Computed values

According to r²SCAN on r²SCAN+rVV10 geometries, the reaction Hf-O + H2S → Hf-SH + H-O of one molecule with one Hf-O bond in amorphous HfO2 (at one 2.08 Å bond picked for a low transition state and for a low product, with the attacked Hf bonded to 6 O, and the leaving O to 3 Hf at angles of 106° and 147° to the bond) (remark: not checked against measurements; a learned potential made the glass; other bonds change too; the search is unsure in glasses with a metal) has an energy of the pre-reaction complex relative to the gas-phase molecule and the bare glass of 0.82 eV.

At the PBEsol ΔSCF on r²SCAN+rVV10 geometries level, a C atom (in C8H18N2Ni; bonded to H, N and 2 C; one of 2 alike) of the adsorbed product of the step Si-H* + Ni(iPr-amd)2 → Si-Ni(iPr-amd)* + HiPr-amd (iPr-amd = N,N'-diisopropylacetamidinato) on H-terminated Si(100)-(2×1) (one H per dimer atom) (θ = 0.85 nm⁻²) (remark: its lab check passed, but had no case like this; the product may have lower forms) shows a C 1s binding energy (referenced to the vacuum level of the adsorbate-free surface, calibrated to one measured line) of 290.62 eV.

At the DFT (r2SCAN) level, an O atom (bonded to 3 In and 1 Ga at 1.89 to 2.44 Å) in amorphous indium gallium oxide with an atomic In:Ga ratio of 2:1 (defect-free, melt-quenched sample 7) (remark: such values missed their lab check; a learned potential made the glass; the sign means little, as η is near 1) shows a ¹⁷O quadrupole coupling constant (C_Q) of -2.31 MHz and an EFG asymmetry parameter η of 0.94.

According to HSE06 ΔSCF on r²SCAN+rVV10 geometries, an O atom (bonded to H and C, and to In of the surface; donating an H bond to O) of intact adsorbed iPrOH on In2O3(111) (bixbyite, clean surface) (θ = 0.56 nm⁻²) (remark: not checked against measurements) has an oxygen 1s core-level binding-energy shift relative to O bonded to H and C in gaseous iPrOH of -0.60 eV.

According to rev-vdW-DF2//r²SCAN+rVV10, pyridine adsorbed on fluorinated α-Al2O3(1-102), with 8.2 terminal F and 8.2 bridging F per nm² (not dissociated, surface concentration 0.82E14 cm-2) (remark: not checked against measurements; the surface is metastable, as it has a lower form; a bond of the surface opens) has an adsorption energy (negative if bound) of -2.38 eV.

According to rev-vdW-DF2, the band of the antisymmetric Si-H stretch of SiH2 bonded to Cl and O (one mode per cell) at the reacting site after the step O-SiMe3* + SiH2Cl2 → O-SiH2Cl* + SiMe3Cl (earlier: SiMe3(NMe2) binds at O-H and loses NMe2 as HNMe2) on α-cristobalite SiO2(101) surface with 4.9 single silanol groups per nm² (1.6 nm² surface cell) (remark: the product may have lower forms) has a bond length averaged over the stretching bonds of 1.483 angstrom.

At the DFT (r2SCAN) level, an O atom (bonded to 1 In and 2 Ga; to 2 In and 2 Ga without the defect; 3.15 Å from the defect) at interstitial H (charge +1; as a hydroxyl; nearest metals Ga at 2.3 Å, Ga at 2.5 Å, In at 2.7 Å, In at 2.8 Å and Ga at 3.3 Å) in amorphous In-Ga oxide (In:Ga = 1:1) (remark: such values missed their lab check; a learned potential made the glass; includes a lasting rearrangement of the glass) shows a ¹⁷O quadrupole coupling constant (C_Q) of -5.11 MHz and an EFG asymmetry parameter η of 0.61.

According to optB88-vdW//rev-vdW-DF2, H loss from CH3CH* to give CH2CH* and H* on the Si-terminated (210) facet of HfSi (axis convention b < c < a) (remark: not checked against measurements) has a reaction energy at infinite separation of the adsorbed species of 0.40 eV.

According to r²SCAN + harmonic transition-state theory, a C dangling bond (backed by three Si) near the interface of SiO2 on the polar faces of 4H-SiC (0.8 Å into the 4H-SiC from interface 2, the C face, (000-1), of 4H-SiC against SiO2, total charge 0, reaction: C-H + HCl → C-Cl + H2) (remark: one path at one site in one model; an end point may not be fully relaxed; the products have a lower arrangement; only H's modes are counted; no tunnelling; not checked against measurements) has a reverse H/D kinetic isotope effect at 125 °C of 4.9 and a reverse H/D kinetic isotope effect at 400 °C of 2.8.

According to RPBE ΔSCF on r²SCAN+rVV10 geometries, an N atom (in a molecule with no bond to the surface; bonded to 3 C) of intact adsorbed NEt3 on Cu(111) (clean surface) (θ = 1.14 nm⁻²) (remark: not checked against measurements; a charge-transfer final state, so the main line may lie higher) has a core-level N 1s binding-energy shift (relative to N bonded to 3 C in gaseous NEt3, after adding the adsorbate-free surface's work function) of -0.59 eV.

According to hybrid DFT (HSE06), near-interfacial V_O defect with one H atom added, a-Al2O3 on a-SiO2 (0.5 angstroms inside the SiO2 (amorphous) from interface 1) (remark: one site in one model; the passivant doesn't stay bonded at the defect; includes a wider rearrangement of the stack; an unsure charge correction; its depth differs with its charge; this method missed its lab check) has a (+3/+1) charge transition level above the a-Al2O3 VBM of 1.98 eV.

According to r²SCAN molecular dynamics, a lattice W atom given an initial recoil energy in tungsten diselenide (WSe2) (2H, atom with 6 Se neighbours, 150-atom supercell, 0 K, lattice constants from r2SCAN+rVV10, PKA direction ≈3° from [-1010], 38° from the direction to a bonded neighbour, path passing 1.6 Å from the W atom 2.9 Å along it, one MD run with a 42.8 eV PKA) has a t(E_pot,max) of 106.1 fs, a distance between the recoiling atom and its original site at the time of maximum PE of 3.04 angstrom, a shortest Se-Se interatomic distance in the supercell during the trajectory of 2.04 angstrom, a d_min(Se–W) reached in the cell of 1.90 angstrom and a shortest W-W interatomic distance in the supercell during the trajectory of 1.98 angstrom.

At the PBEsol ΔSCF on r²SCAN geometries level, a Ti atom (bonded to 5 N at 1.99 to 2.16 Å; 2.2 Å from the defect's centre; in the electrode's outer plane) at C on O's site (in the electrode's outer plane) in a stack of TiN(001)/a-Ta2O5/TiN(001) stack with 5.2 extra O atoms per nm² (remark: atoms' shifts narrowly missed their lab check; one small model of the interface; includes a wider rearrangement of the stack; atoms move off their sites) shows a Ti 2p BE shift vs. the same atom without the defect of -0.50 eV, a Ti 2p chemical shift due to initial-state effects, relative to the same atom in the defect-free system of -0.50 eV and a contribution of final-state screening to the titanium 2p XPS shift compared with the same atom without the defect of 0.00 eV.

According to DFT (r2SCAN), the V_{As}-Be_{Ga} complex in CuAu-I ordered InGaAs2 (ordered alloy, lowest-energy configuration for each charge state) (remark: not checked against measurements) has an Ω_rel for q = +2 with E_F at the valence-band maximum of 12.6 Å^3, a relaxation volume ΔV_rel of the +2 charge state, Fermi energy at the conduction band edge of 43.3 Å^3, a rate of change of the formation energy with equibiaxial tensile strain in (001), charge +2, Fermi level at the top of the valence band of -122 meV/%, a min. dE_f/dε over orientations (uniaxial stress ∥ [100], tetragonal cell, tensile ε > 0, q = +2, E_F = E_VBM) of -101 meV/% and a maximum strain derivative of the defect formation energy over orientations, uniaxial tension along [100] of the tetragonal cell, charge state +2, Fermi level at the VBM of -19 meV/%.

At the HSE06 ΔSCF on r²SCAN geometries level, O on C's site next to interstitial H in 4H-SiC (P63mc) (4H polytype, charge -1, on the C site with 4 Si at 1.89 Å, atom: O with 2 Si at 1.63 to 1.70 Å, part of the defect) (remark: such values missed their lab check) shows an O 1s XPS chemical shift vs. O on the C site (q = +2) of -3.61 eV.

According to LAK on r²SCAN geometries, F-43m BAs containing 5.7×10²⁰ cm⁻³ of Te_As defects (1.56% of As sites) (periodically repeated neutral dopants, lattice constants fixed at the undoped r2SCAN values, no SOC) (remark: not checked against measurements) has a free electrons per dopant of 1.

According to optB86b-vdW on r²SCAN geometries, Zn diffusion via vacancies in trimolybdenum silicide (Mo3Si) (Pm-3n) (Mo-site species + V_Mo pair, chemical-potential range cut off by elemental precipitation or spontaneous vacancies, stability against other compounds not imposed) (remark: the same calculation in r2SCAN missed its lab check; an upper bound; diffusion in real samples may be far faster) has a Q with thermal equilibrium vacancies (Mo-rich limit) of 3.87 eV and a Q with thermal equilibrium vacancies (Si-rich limit) of 3.46 eV.

According to PBE0-D3(BJ)//ωB97X-D3(BJ), the gas-phase dissociative electron attachment e⁻ + LaCp2(SiH3) → LaCp(SiH3)⁻ + Cp (remark: not checked against measurements; a ground state's spin is unsure) has a 0 K thermochemical limit for the reaction of 3.50 eV.

At the ωB97M-V/SMD//B3LYP-D4 with no outer waters level, [Sn(C2H3O2)2(OH)2(H2O)2]⁰(aq) (octahedral, singlet, ligand bound by 2 carboxyl O; ligand, in any protonation state: acetate) shows a highest occupied orbital eigenvalue ε_H of -10.758 eV, a LUMO energy (may be a diffuse state) of 0.336 eV, a solvation free energy (continuum model) of -104.6 kJ mol⁻¹ and a total dipole μ_tot of 5.80 D.

According to rev-vdW-DF2, Cl adsorbed on Ru(10-11) (1.5 × 10¹⁴ Cl atoms/cm², lowest-energy position) has a largest shift in a host atom's position of 0.06 angstrom and a lattice distortion energy of the host of 0.06 eV.

At the rev-vdW-DF2 on r²SCAN+rVV10 geometries level, the reaction Sn-O + H2 → Sn-H + H-O of one molecule with one Sn-O bond in amorphous phase of ZnSnO3 (local environment of one typical 2 Å bond: 5 O around the attacked Sn, 2 Sn and 1 Zn around the leaving O, whose remaining bonds make 126° and 132° with that bond) (remark: not checked against measurements; a learned potential made the glass; the search is unsure in glasses with a metal) shows an energy of the pre-reaction complex relative to the gas-phase molecule and the bare glass of 0.51 eV.

At the PBEsol on HSE06 geometries level, the W_{Al} defect in wurtzite aluminum nitride (P63mc) (charge +1, spin 1, about C3v symmetry, nucleus: W with 5 N at 1.97 to 2.72 Å, part of the defect and with the most spin) shows a N↑ − N↓ in the atom's Voronoi cell of 1.323 electrons.

At the PBEsol ΔSCF on HSE06 geometries level, an O atom (bonded to 3 Hf at 2.10 to 2.13 Å; 4.4 Å from the defect's centre; 4.4 Å into the amorphous HfO2 from the interface) at interstitial O (charge -2; 5.8 Å into the amorphous HfO2 from the interface) in a stack of amorphous HfO2 on amorphous InGaZnO4 (remark: atoms' shifts narrowly missed their lab check; one small model of the interface; includes a wider rearrangement of the stack; atoms move off their sites) shows an O 1s BE shift (reference: mean peak position inside the amorphous HfO2, defect absent) of 0.11 eV, an initial-state term of the O 1s XPS chemical shift, measured from the mean peak position within the amorphous HfO2 layer of the model without the defect of 0.11 eV and a ΔBE(O 1s), final-state component, w.r.t. avg. BE inside defect-free a-HfO2 of 0.00 eV.

According to LAK on r²SCAN geometries, the P63mc phase of GaN incorporating 1.2×10²¹ Cl atoms per cm³ in place of 2.78% of its N atoms (periodically repeated neutral dopants, lattice constants fixed at the undoped r2SCAN values, no SOC) (remark: the same calculation in HSE06 missed its lab check) has a ΔE_BM (pristine host, rigid-band model, equal electron density) of 2.061 eV, an optical mass m_opt of the unperturbed host bands filled to the same electron concentration of 0.595 m_e and an unscreened plasmon energy of the undoped host at matched electron density in the rigid-band approximation (RBA) of 2.38 eV.

At the DFT (PBEsol) level, polar orthorhombic (Pca21) HfO2 with Ho on 12.5% of the cation sites and compensating vacancies on 3.12% of the O sites (stress-free, one quasi-random Hf28Ho4O62 cell) (remark: not checked against measurements) shows a ⟨ε_∞⟩ of 4.99.

At the DFT (r2SCAN) level, t-HfO2:K (P42/nmc) with 6.25% K on the cation sublattice and 4.69% charge-compensating V_O on the O sublattice (no applied stress, one SQS realization with cell contents Hf30K2O61) (remark: not checked against measurements; the tetragonal cell is distorted, and is tetragonal only on average) shows a shortest lattice parameter of the pseudocubic cell of 5.109 angstrom, an intermediate pseudo-cubic cell parameter of 5.113 angstrom and a largest pseudocubic lattice parameter of 5.156 angstrom.

According to DFT (r2SCAN), an O vacancy with added H near the interface of SiO2 on the polar faces of GaN (2.5 Å into the amorphous SiO2 from interface 1, the Ga face, (0001), of GaN against SiO2) (remark: one site in one model; the passivant doesn't stay bonded at the defect; the same calculation in HSE06 missed its lab check) has a trap energy E_T − E_V for the +1/-1 transition, with respect to the GaN valence band of 2.00 eV.

According to rev-vdW-DF2, the band of the Mo-O stretch of O bonded to Mo and two Ti (one mode per cell) at the reacting site before the step MoO2Cl* → MoO2* + Cl* (earlier: MoO2Cl2 dissociates at its bond to Cl) on bare (101) facet of anatase-phase TiO2 (1.2 nm² surface cell) has a bond length averaged over the stretching bonds of 1.827 angstrom.

At the DFT (PBEsol) level, one Mn adatom at the triangular-microfaceted B step of the Rh(111) surface (remark: the same calculation in r2SCAN+rVV10 missed its lab check on barriers) shows an upper-terrace surface diffusion activation energy, hop mechanism of 0.139 eV, an edge-diffusion activation barrier at the lower step edge (hop mechanism) of 0.382 eV, an interlayer hopping barrier E_a, upper step edge → lower terrace of 0.643 eV, an ESB for a descending hop (descent transition state relative to terrace transition state) of 0.573 eV, a step-descent barrier by exchange, from the upper step edge of 0.527 eV and an ESB for descent by exchange (descent transition state relative to terrace transition state) of 0.457 eV.

According to HSE06 at r²SCAN's lattice, the O_{F} defect in alpha-calcium fluoride (q = -1, point group T_d) has an average O–Ca bond length over 4 bonds to the defect O of 2.210 angstrom.

At the optB86b-vdW level, a bilayer of SnSSe (Se-Sn-S from the bottom) on SnSe2 midway between AbC AcB and AbC BaC stacking (sites lettered from the bottom, anions in capitals, strained to a common lattice) (remark: not checked against measurements; sensitive to the choice of valence shells) shows an E_tot − E_tot(AbC AcB stacking) of 26.30 meV per unit cell and a distance from the top atomic plane of the lower layer to the bottom atomic plane of the upper layer of 3.114 angstrom.

According to DLPNO-CCSD(T)/CBS//B3LYP-D4 plus ωB97M-V/SMD solvation, the aqueous SiF3-OSiH3 + HF reaction (Si–O cleavage, SiO2 cluster model) (with 4 extra explicit water molecules and 1 M etchant, via an associative route) (remark: this method missed its lab check) has a ΔG_RC relative to isolated reactants (T = 25 °C) of 27.6 kJ mol⁻¹, a ΔG of the first intermediate (adduct) vs. separated reactants at 25 °C of 4.7 kJ mol⁻¹, a Gibbs free energy of TS2 (Si–O bond formation) relative to the separated reactants at 25 °C of 23.6 kJ mol⁻¹, a Gibbs free energy of the second intermediate (adduct) relative to the separated reactants at 25 °C of 18.4 kJ mol⁻¹, an Int3 adduct free energy vs. free reactants (25 °C) of 3.6 kJ mol⁻¹ and a Gibbs free energy change at 25 °C on going from the separated reactants to transition state 4 (breaking of the Si-O bond) of 26.6 kJ mol⁻¹.